Simulation summary

ωB97M-V/SMD//B3LYP-D4 predicts that the aqueous cleavage of the Si-N bond of Si(NH2)2F-NHSiH3 (a cluster model of silicon nitride) by OH⁻ (6 further explicit waters, etchant at 1 mol/L, associative path) (remark: this method missed its lab check; the change with temperature is unreliable; ωB97M-V's Si-N barriers are far below those from measured etch rates) has a Δ‡G at 80 °C (greatest increase from the reactants or any preceding local minimum) of 55.5 kJ/mol and a log10 of the per-bond transition state theory rate in s⁻¹ at 80 °C in 1 M etchant of 4.7.

ωB97M-V/SMD//B3LYP-D4 predicts that the aqueous cleavage of the Ga-As bond of Ga(OH)2(H2O)-AsH2 (a cluster model of GaAs) by HF (1 further explicit water, etchant at 1 mol/L, a path on which the metal first binds the new group) (remark: this method missed its lab check; the change with temperature is unreliable; the metal has fewer neighbors than in many solids, so may react far more easily than its film; the metal may hold too few waters; ωB97M-V's barriers on metals are below measured ones) has a Δ‡G at 80 °C (greatest increase from the reactants or any preceding local minimum) of 76.2 kJ/mol and a log10 of the per-bond transition state theory rate in s⁻¹ at 80 °C in 1 M etchant of 1.6.

ωB97M-V/SMD//B3LYP-D4 predicts that Si–O bond cleavage in Si(OH)<sub>3</sub>-OH via acid hydrolysis with H<sub>3</sub>O⁺ in water (with 1 more explicit water and 1 M etchant, adduct-forming associative path) (remark: this method missed its lab check; the change with temperature is unreliable; with so few waters the barrier may be far off) has a Δ‡G at 80 °C (greatest increase from the reactants or any preceding local minimum) of 64.1 kJ/mol, a log10 of the per-bond transition state theory rate in s⁻¹ at 80 °C in 1 M etchant of 3.4, a Δ‡G at 160 °C (greatest increase from the reactants or any preceding local minimum) of 76.1 kJ/mol and a log10 of the per-bond transition state theory rate in s⁻¹ at 160 °C in 1 M etchant of 3.8.

ωB97M-V/SMD//B3LYP-D4 predicts that the breaking of the Sc-O bond in a cluster model of Sc<sub>2</sub>O<sub>3</sub>, Sc(OH)<sub>2</sub>(H<sub>2</sub>O)-OSc(OH)<sub>2</sub>(H<sub>2</sub>O), on reaction with F⁻ in the aqueous phase (with 3 extra explicit water molecules and 1 M etchant, route where the new group first attaches to the metal) (remark: this method missed its lab check; the change with temperature is unreliable; the metal has fewer neighbors than in many solids, so may react far more easily than its film; the metal may hold too few waters; ωB97M-V's barriers on metals are below measured ones; forms with a further bridge, which can be much lower, were left out) has a Δ‡G at 80 °C (greatest increase from the reactants or any preceding local minimum) of 30.6 kJ/mol and a log10 of the per-bond transition state theory rate in s⁻¹ at 80 °C in 1 M etchant of 8.3.

ωB97M-V/SMD//B3LYP-D4 predicts that the aqueous cleavage of the Ge-H bond of GeH2(GeH3)-H (a cluster model of germanium) by acid hydrolysis with H3O⁺ (3 further explicit waters, etchant at 1 mol/L, direct path with no adduct) (remark: this method missed its lab check; the change with temperature is unreliable; ωB97M-V's barriers for Ge and SiGe are far above those from measured etch rates) has a Δ‡G at 80 °C (greatest increase from the reactants or any preceding local minimum) of 153.8 kJ/mol, a log10 of the per-bond transition state theory rate in s⁻¹ at 80 °C in 1 M etchant of -9.9, a Δ‡G at 160 °C (greatest increase from the reactants or any preceding local minimum) of 167.7 kJ/mol and a log10 of the per-bond transition state theory rate in s⁻¹ at 160 °C in 1 M etchant of -7.3.

ωB97M-V/SMD//B3LYP-D4 gives the Si-Si bond of SiHF-Si on an edge of an H-terminated ten-atom silicon cluster (a (100) surface model), oxidized by H<sub>2</sub>O<sub>2</sub> in the presence of HF in water (3 extra waters included explicitly, relative to the preassociated etchant at 1 M, multistep oxidation path) (remark: this method missed its lab check; the change with temperature is unreliable) a Δ‡G at 80 °C (greatest increase from the reactants or any preceding local minimum) of 80.6 kJ/mol and a log₁₀(k<sub>TST</sub>/s⁻¹) per bond (80 °C, [preassociated etchant] = 1 M) of 0.9.

ωB97M-V/SMD//B3LYP-D4 gives the reaction Si(OH)<sub>3</sub>-SiH<sub>2</sub>F + H2O (Si-Si cleavage, aqueous, Si cluster model) (+3 explicit H2O, pure H2O, associative) (remark: this method missed its lab check; the change with temperature is unreliable) a Δ‡G at 80 °C (greatest increase from the reactants or any preceding local minimum) of 107.6 kJ/mol, a log10 of the per-bond transition state theory rate in s⁻¹ at 80 °C in pure H2O of -3.0, a Δ‡G at 160 °C (greatest increase from the reactants or any preceding local minimum) of 123.2 kJ/mol and a log10 of the per-bond transition state theory rate in s⁻¹ at 160 °C in pure H2O of -1.9.

ωB97M-V/SMD//B3LYP-D4 gives the aqueous cleavage of the Si-Si bond of Si(OH)3-Si(GeH3)3 (a cluster model of SiGe) by F⁻ (3 further explicit waters, etchant at 1 mol/L, associative path) (remark: this method missed its lab check; the change with temperature is unreliable) a Δ‡G at 80 °C (greatest increase from the reactants or any preceding local minimum) of 53.1 kJ/mol and a log10 of the per-bond transition state theory rate in s⁻¹ at 80 °C in 1 M etchant of 5.0.

ωB97M-V/SMD//B3LYP-D4 predicts that the aqueous cleavage of the Ge-Ge bond of GeH-Ge at a corner of a ten-atom cage cut from germanium and capped with H, as on a (111) face (a cluster model of germanium) by F⁻ (3 additional explicit water molecules, 1 M etchant, direct pathway without adduct formation) (remark: this method missed its lab check; the change with temperature is unreliable; ωB97M-V's barriers for Ge and SiGe are far above those from measured etch rates) has a Δ‡G at 80 °C (greatest increase from the reactants or any preceding local minimum) of 170.8 kJ/mol and a log10 of the per-bond transition state theory rate in s⁻¹ at 80 °C in 1 M etchant of -12.4.

ωB97M-V/SMD//B3LYP-D4 predicts that Ge–Si bond scission in aqueous GeH(SiH<sub>3</sub>)(OH)-SiH<sub>3</sub>, a molecular model of SiGe, by H2O with the aid of H<sub>3</sub>PO<sub>4</sub> (3 additional explicit water molecules, 1 M etchant, direct pathway without adduct formation) (remark: this method missed its lab check; the change with temperature is unreliable; ωB97M-V's barriers for Ge and SiGe are far above those from measured etch rates) has a Δ‡G at 80 °C (greatest increase from the reactants or any preceding local minimum) of 179.8 kJ/mol, a log10 of the per-bond transition state theory rate in s⁻¹ at 80 °C in 1 M etchant of -13.7, a Δ‡G at 160 °C (greatest increase from the reactants or any preceding local minimum) of 196.0 kJ/mol and a log10 of the per-bond transition state theory rate in s⁻¹ at 160 °C in 1 M etchant of -10.7.

ωB97M-V/SMD//B3LYP-D4 predicts that the aqueous cleavage of the Si-O bond of SiF3-OSiH3 (a cluster model of SiO2) by F⁻ (1 further explicit water, etchant at 1 mol/L, associative path) (remark: this method missed its lab check; the change with temperature is unreliable; with so few waters the barrier may be far off) has a largest free energy barrier at 80 °C measured from the reactants or any preceding on- or off-pathway minimum of 76.9 kJ/mol and a log10 of the per-bond transition state theory rate in s⁻¹ at 80 °C in 1 M etchant of 1.5.

ωB97M-V/SMD//B3LYP-D4 predicts that hydrolysis of the In–As bond in the InAs cluster model In(OH)<sub>2</sub>(H<sub>2</sub>O)-AsH<sub>2</sub> by H2O in aqueous solution (1 further explicit water, in pure water, hydrolysis) (remark: this method missed its lab check; the change with temperature is unreliable; the metal has fewer neighbors than in many solids, so may react far more easily than its film; the metal may hold too few waters; ωB97M-V's barriers on metals are below measured ones) has a Δ‡G at 80 °C (greatest increase from the reactants or any preceding local minimum) of 113.1 kJ/mol, a log10 of the per-bond transition state theory rate in s⁻¹ at 80 °C in pure H2O of -3.9, a Δ‡G at 160 °C (greatest increase from the reactants or any preceding local minimum) of 125.3 kJ/mol and a log10 of the per-bond transition state theory rate in s⁻¹ at 160 °C in pure H2O of -2.2.

ωB97M-V/SMD//B3LYP-D4 gives H<sub>3</sub>O⁺-mediated Al–O bond hydrolysis in AlF<sub>2</sub>(H<sub>2</sub>O)–OAl(OH)<sub>2</sub>(H<sub>2</sub>O) (Al<sub>2</sub>O<sub>3</sub> cluster model) in aqueous solution (hydrolysis in 1 M etchant with 3 extra explicit solvent waters) (remark: this method missed its lab check; the change with temperature is unreliable; the metal has fewer neighbors than in many solids, so may react far more easily than its film; the metal may hold too few waters; ωB97M-V's barriers on metals are below measured ones; forms with a further bridge, which can be much lower, were left out) a Δ‡G at 80 °C (greatest increase from the reactants or any preceding local minimum) of 42.4 kJ/mol, a log10 of the per-bond transition state theory rate in s⁻¹ at 80 °C in 1 M etchant of 6.6, a Δ‡G at 160 °C (greatest increase from the reactants or any preceding local minimum) of 43.0 kJ/mol and a log10 of the per-bond transition state theory rate in s⁻¹ at 160 °C in 1 M etchant of 7.8.

ωB97M-V/SMD//B3LYP-D4 gives the Ti-O bond-breaking reaction in wet etching of Ti silicate by aqueous HCl (cluster model Ti(OSiH<sub>3</sub>)<sub>2</sub>(OH)-OSiH<sub>3</sub>) (route starting with metal binding of the new group, in 1 M pre-associated etchant with 3 extra explicit solvent waters) (remark: this method missed its lab check; the change with temperature is unreliable; the metal has fewer neighbors than in many solids, so may react far more easily than its film; the metal may hold too few waters; ωB97M-V's barriers on metals are below measured ones; forms with a further bridge, which can be much lower, were left out) a largest free energy barrier at 80 °C measured from the reactants or any preceding on- or off-pathway minimum of 57.7 kJ/mol and a log₁₀(k<sub>TST</sub>/s⁻¹) per bond (80 °C, [preassociated etchant] = 1 M) of 4.3.

ωB97M-V/SMD//B3LYP-D4 gives the aqueous cleavage of the Si-O bond of Si(C(CH3)3)(OH)2-OSiH3 (a cluster model of a low-k film or a silane's monolayer) by water (+3 explicit H2O, pure H2O, associative) (remark: this method missed its lab check; the change with temperature is unreliable) a Δ‡G at 80 °C (greatest increase from the reactants or any preceding local minimum) of 130.3 kJ/mol, a log10 of the per-bond transition state theory rate in s⁻¹ at 80 °C in pure H2O of -6.4, a Δ‡G at 160 °C (greatest increase from the reactants or any preceding local minimum) of 146.4 kJ/mol and a log10 of the per-bond transition state theory rate in s⁻¹ at 160 °C in pure H2O of -4.7.

ωB97M-V/SMD//B3LYP-D4 predicts that hydrolysis of the Si–O bond in the SiO<sub>2</sub> cluster model Si(OSiH<sub>3</sub>)(OH)<sub>2</sub>-OSiH<sub>3</sub> by H2O in aqueous solution (+4 explicit H2O, pure H2O, associative) (remark: this method missed its lab check; the change with temperature is unreliable) has a Δ‡G at 80 °C (greatest increase from the reactants or any preceding local minimum) of 94.0 kJ/mol, a log10 of the per-bond transition state theory rate in s⁻¹ at 80 °C in pure H2O of -1.0, a Δ‡G at 160 °C (greatest increase from the reactants or any preceding local minimum) of 112.9 kJ/mol and a log10 of the per-bond transition state theory rate in s⁻¹ at 160 °C in pure H2O of -0.7.

ωB97M-V/SMD//B3LYP-D4 predicts that the aqueous cleavage of the Hf-O bond of Hf(OH)3-OHf(OH)3 (a cluster model of HfO2) by HF2⁻ (6 further explicit waters, etchant at 1 mol/L, a path on which the metal first binds the new group) (remark: this method missed its lab check; the change with temperature is unreliable; the metal has fewer neighbors than in many solids, so may react far more easily than its film; the metal may hold too few waters; ωB97M-V's barriers on metals are below measured ones; forms with a further bridge, which can be much lower, were left out) has a Δ‡G at 80 °C (greatest increase from the reactants or any preceding local minimum) of 56.1 kJ/mol and a log10 of the per-bond transition state theory rate in s⁻¹ at 80 °C in 1 M etchant of 4.6.

ωB97M-V/SMD//B3LYP-D4 gives the aqueous cleavage of the Ge-O bond of Ge(OH)3-OSiH3 (a cluster model of SiGe's oxide) by F⁻ (4 further explicit waters, etchant at 1 mol/L, associative path) (remark: this method missed its lab check; the change with temperature is unreliable) a Δ‡G at 80 °C (greatest increase from the reactants or any preceding local minimum) of 66.6 kJ/mol and a log10 of the per-bond transition state theory rate in s⁻¹ at 80 °C in 1 M etchant of 3.0.

ωB97M-V/SMD//B3LYP-D4 gives aqueous Mo-O scission with HF<sub>2</sub>⁻ as the etching species (MoO<sub>2</sub>(OH)-OMoO<sub>2</sub>OH cluster for MoO<sub>3</sub>) (with 6 extra explicit water molecules and 1 M etchant, route where the new group first attaches to the metal) (remark: this method missed its lab check; the change with temperature is unreliable; the metal has fewer neighbors than in many solids, so may react far more easily than its film; the metal may hold too few waters; ωB97M-V's barriers on metals are below measured ones; forms with a further bridge, which can be much lower, were left out) a Δ‡G at 80 °C (greatest increase from the reactants or any preceding local minimum) of 29.1 kJ/mol and a log10 of the per-bond transition state theory rate in s⁻¹ at 80 °C in 1 M etchant of 8.6.

ωB97M-V/SMD//B3LYP-D4 predicts that Si-O scission of Si(CF<sub>3</sub>)(OH)<sub>2</sub>-OSiH<sub>3</sub> by OH⁻ in water, modelling a low-k film or a silane-derived monolayer (plus 3 explicit H2O, etchant conc. 1 M, proceeding associatively) (remark: this method missed its lab check; the change with temperature is unreliable) has a Δ‡G at 80 °C (greatest increase from the reactants or any preceding local minimum) of 50.0 kJ/mol and a log10 of the per-bond transition state theory rate in s⁻¹ at 80 °C in 1 M etchant of 5.5.

ωB97M-V/SMD//B3LYP-D4 gives the breaking of the Si-O bond in a cluster model of SiO<sub>2</sub>, Si(OH)<sub>2</sub>F-OSiH<sub>3</sub>, on reaction with F⁻ in the aqueous phase (plus 2 explicit H2O, etchant conc. 1 M, proceeding associatively) (remark: this method missed its lab check; the change with temperature is unreliable) a Δ‡G at 80 °C (greatest increase from the reactants or any preceding local minimum) of 55.0 kJ/mol and a log10 of the per-bond transition state theory rate in s⁻¹ at 80 °C in 1 M etchant of 4.7.

ωB97M-V/SMD//B3LYP-D4 predicts that the Si–Si bond-breaking reaction between OH⁻ and Si(OH)<sub>3</sub>-Si(GeH<sub>3</sub>)<sub>3</sub>, a cluster model for SiGe, in water (plus 3 explicit H2O, etchant conc. 1 M, proceeding associatively) (remark: this method missed its lab check; the change with temperature is unreliable) has a Δ‡G at 80 °C (greatest increase from the reactants or any preceding local minimum) of 55.1 kJ/mol and a log10 of the per-bond transition state theory rate in s⁻¹ at 80 °C in 1 M etchant of 4.7.

ωB97M-V/SMD//B3LYP-D4 gives the aqueous reaction of the OH⁻ ion with Hf(OSiH<sub>3</sub>)<sub>2</sub>(OH)–OSiH<sub>3</sub> (a molecular model of hafnium silicate) to cleave the Hf–O linkage (hydrolysis in 1 M etchant with 3 extra explicit solvent waters) (remark: this method missed its lab check; the change with temperature is unreliable; the metal has fewer neighbors than in many solids, so may react far more easily than its film; the metal may hold too few waters; ωB97M-V's barriers on metals are below measured ones; forms with a further bridge, which can be much lower, were left out) a Δ‡G at 80 °C (greatest increase from the reactants or any preceding local minimum) of 61.8 kJ/mol and a log10 of the per-bond transition state theory rate in s⁻¹ at 80 °C in 1 M etchant of 3.7.

ωB97M-V/SMD//B3LYP-D4 gives H<sub>2</sub>F<sub>3</sub>⁻-mediated Si–N bond breaking in the Si(NHSiH<sub>3</sub>)(NH<sub>2</sub>)<sub>2</sub>-NH<sub>2</sub> cluster model of silicon nitride in water (plus 3 explicit H2O, etchant conc. 1 M, proceeding associatively) (remark: this method missed its lab check; the change with temperature is unreliable; ωB97M-V's Si-N barriers are far below those from measured etch rates) a Δ‡G at 80 °C (greatest increase from the reactants or any preceding local minimum) of 21.4 kJ/mol and a log10 of the per-bond transition state theory rate in s⁻¹ at 80 °C in 1 M etchant of 9.7.

ωB97M-V/SMD//B3LYP-D4 predicts that the aqueous-phase F⁻ attack that cleaves the Si–N bond of the SiN_x model cluster Si(OH)<sub>3</sub>-NHSi(NH<sub>2</sub>)<sub>3</sub> (plus 3 explicit H2O, etchant conc. 1 M, proceeding associatively) (remark: this method missed its lab check; the change with temperature is unreliable; ωB97M-V's Si-N barriers are far below those from measured etch rates) has a Δ‡G at 80 °C (greatest increase from the reactants or any preceding local minimum) of 83.6 kJ/mol and a log10 of the per-bond transition state theory rate in s⁻¹ at 80 °C in 1 M etchant of 0.5.

ωB97M-V/SMD//B3LYP-D4 gives the breaking of the Ti-O bond in a cluster model of TiO<sub>2</sub>, Ti(OH)<sub>3</sub>-OTi(OH)<sub>3</sub>, on reaction with Cl⁻ in the aqueous phase (with 3 extra explicit water molecules and 1 M etchant, route where the new group first attaches to the metal) (remark: this method missed its lab check; the change with temperature is unreliable; the metal has fewer neighbors than in many solids, so may react far more easily than its film; the metal may hold too few waters; ωB97M-V's barriers on metals are below measured ones; forms with a further bridge, which can be much lower, were left out) a Δ‡G at 80 °C (greatest increase from the reactants or any preceding local minimum) of 61.0 kJ/mol and a log10 of the per-bond transition state theory rate in s⁻¹ at 80 °C in 1 M etchant of 3.9.

ωB97M-V/SMD//B3LYP-D4 gives the aqueous cleavage of the Ge-O bond of Ge(GeH3)2(OH)-OGeH3 (a cluster model of germanium's native oxide) by water (neat H₂O, direct path not via an adduct, 3 added explicit H₂O) (remark: this method missed its lab check; the change with temperature is unreliable) a Δ‡G at 80 °C (greatest increase from the reactants or any preceding local minimum) of 105.3 kJ/mol, a log10 of the per-bond transition state theory rate in s⁻¹ at 80 °C in pure H2O of -2.7, a Δ‡G at 160 °C (greatest increase from the reactants or any preceding local minimum) of 120.9 kJ/mol and a log10 of the per-bond transition state theory rate in s⁻¹ at 160 °C in pure H2O of -1.6.

ωB97M-V/SMD//B3LYP-D4 gives the aqueous cleavage of the Ge-Si bond of Ge(OH)-Si at a corner of a ten-atom cage cut from silicon and capped with H, as on a (111) face, with Si elsewhere (a cluster model of SiGe) by HF (3 further explicit waters, etchant at 1 mol/L, direct path with no adduct) (remark: this method missed its lab check; the change with temperature is unreliable; ωB97M-V's barriers for Ge and SiGe are far above those from measured etch rates) a Δ‡G at 80 °C (greatest increase from the reactants or any preceding local minimum) of 162.1 kJ/mol and a log10 of the per-bond transition state theory rate in s⁻¹ at 80 °C in 1 M etchant of -11.1.

ωB97M-V/SMD//B3LYP-D4 gives Si–N bond scission by N(CH<sub>3</sub>)<sub>4</sub>⁺/OH⁻ in water for the Si(NH<sub>2</sub>)<sub>2</sub>(OH)-N(SiH<sub>3</sub>)<sub>2</sub> cluster model of silicon nitride (associative mechanism, 3 additional explicit waters, preformed etchant complex at 1 mol/L) (remark: this method missed its lab check; the change with temperature is unreliable; ωB97M-V's Si-N barriers are far below those from measured etch rates) a Δ‡G at 80 °C (greatest increase from the reactants or any preceding local minimum) of 61.8 kJ/mol and a log₁₀(k<sub>TST</sub>/s⁻¹) per bond (80 °C, [preassociated etchant] = 1 M) of 3.7.

ωB97M-V/SMD//B3LYP-D4 gives the aqueous-phase scission of the Si-O linkage by HF<sub>2</sub>⁻ in the Si(CH<sub>3</sub>)(OH)<sub>2</sub>-OSiH<sub>3</sub> cluster representing an organosilicate low-κ dielectric (no added explicit waters, c(etchant) = 1 mol dm⁻³, via an associative pathway) (remark: this method missed its lab check; the change with temperature is unreliable; with so few waters the barrier may be far off) a Δ‡G at 80 °C (greatest increase from the reactants or any preceding local minimum) of 44.6 kJ/mol and a log10 of the per-bond transition state theory rate in s⁻¹ at 80 °C in 1 M etchant of 6.3.

ωB97M-V/SMD//B3LYP-D4 predicts that the aqueous oxidation of the Si-Si bond of SiH(NH2)2-SiH3 (a cluster model of silicon-rich nitride) by peracetic acid (explicit solvation by 3 extra waters, 1 molar etchant, oxidation in more than one elementary step) (remark: this method missed its lab check; the change with temperature is unreliable) has a Δ‡G at 80 °C (greatest increase from the reactants or any preceding local minimum) of 43.5 kJ/mol and a log10 of the per-bond transition state theory rate in s⁻¹ at 80 °C in 1 M etchant of 6.4.

ωB97M-V/SMD//B3LYP-D4 gives Si–Si bond cleavage in the silicon cluster model SiHF<sub>2</sub>-SiH<sub>3</sub> by HF and H<sub>3</sub>O⁺ in aqueous solution (associative mechanism, 3 additional explicit waters, preformed etchant complex at 1 mol/L) (remark: this method missed its lab check; the change with temperature is unreliable) a Δ‡G at 80 °C (greatest increase from the reactants or any preceding local minimum) of 119.8 kJ/mol and a log₁₀(k<sub>TST</sub>/s⁻¹) per bond (80 °C, [preassociated etchant] = 1 M) of -4.9.